First-principles data

When orthorhombic HfZr₉In₂ [Pmmm] is calculated with DFT-r2SCAN, the shear modulus is 37 GPa and the Young's modulus is 99 GPa. We ran DFT-HSE06 on tetragonal Cd₄ZnS₅ [I4̄] and found that its calculated band gap is 2.28 eV. We ran DFT-r2SCAN on hexagonal Nb₂SiC [P6₃/mmc] (spin-orbit: if heavy) and found that its resistivity at 300 K of a square wire 8 nm wide in r2SCAN, with any correction for spin-orbit coupling is 26.9 μΩ cm. When trigonal CdZrN₂ [P3m1] is calculated with DFT-r2SCAN, the formation energy is -0.92 eV per atom. We ran DFT-r2SCAN on the monoclinic As₂TeSe₂(401̄) surface [C2/m] and found that its surface energy is 0.11 J/m². When TbTiO3F [P21/c] is calculated with TASK (remark: 4f levels left out), the calculated band gap is 4.14 eV. When trigonal Pt₂HgPo₃ [P3̄m1] is calculated with DFT-r2SCAN, the plasma energy in r2SCAN is 2.44 eV, the resistivity at 300 K of a square wire 8 nm wide in r2SCAN is 125.3 μΩ cm, the phonon-limited resistivity at 77 K by Ziman's formula in r2SCAN is 15.59 μΩ cm, the Drude lifetime of the electrons at 300 K in r2SCAN is 12.0 fs, the rise of the phonon-limited resistivity with temperature at 300 K in r2SCAN is 0.340 % per K and the ratio of the highest to the lowest resistivity by direction is 1.01. When Y2InSn3 [Cmmm] is calculated with optB86b-vdW, the density is 7.05 g/cm³, the energy above competing phases is 8 meV/atom and the states at Fermi level is 0.45 per eV per atom. We ran DFT-r2SCAN on tetragonal SrAgTeF [P4/nmm] and found that its formation energy is -2.16 eV per atom. We ran r²SCAN, from the optical spectrum on orthorhombic Ta₂C [Pbcn] and found that its plasma energy of the free electrons is 2.85 eV. We ran DFT-r2SCAN on trigonal Y₂O₂S (temperature: 300) and found that its lattice thermal conductivity in its best direction at 300 K by the Boltzmann equation in r2SCAN is 17.51 W/(m K), its mean lattice thermal conductivity with one isotope of each element at 300 K by the Boltzmann equation in r2SCAN is 15.91 W/(m K), its share of the heat-carrying phonons' scattering that is by four-phonon collisions at 300 K by the Boltzmann equation in r2SCAN is 3.5 %, its free path beyond which half of the heat is carried at 300 K by the Boltzmann equation in r2SCAN is 57.0 nm, its lattice thermal conductivity along a at 300 K by the Boltzmann equation in r2SCAN is 17.51 W/(m K) and its lattice thermal conductivity along b at 300 K by the Boltzmann equation in r2SCAN is 17.51 W/(m K). When Sr2Ho3Se6 [C2/m] is calculated with DFT-r2SCAN, the phonon-limited resistivity at 300 K is 37.5 μΩ cm. We ran DFT-r2SCAN on Sn3GeO8 [Immm] and found that its magnetic moment is 0.00 μB per atom. When orthorhombic PtGaGe [Pnma] is calculated with DFT-r2SCAN, the ratio of the second-greatest to the greatest of the three principal plasma energies is 0.90, the share of sunlight that a flat surface absorbs is 31 %, the transmittance of daylight through a film 10 nm thick is 22 %, the plasmonic quality −ε1/ε2 at 633 nm is 0.52, the reflectance at 633 nm is 66 % and the contrast of the reflectance between polarisations at 633 nm is 19 points. When tetradymite (Bi2Te2S) [R-3m] (temperature: 600, carriers: holes, doping: 19) is calculated with DFT-r2SCAN, the share of polar phonons in the pure crystal's scattering of holes at 600 K is 88 %, the rate at which polar phonons scatter holes in the pure crystal at 600 K is 139.7 per ps, the holes' deformation potential is 4.7 eV and the electronic permittivity, as AMSET was given it is 17.7. When hexagonal KZnAs [P6₃/mmc] is calculated with r²SCAN+rVV10, the density is 3.86 g/cm³, the energy above competing phases is -100 meV/atom and the cohesive energy is 2.48 eV/atom.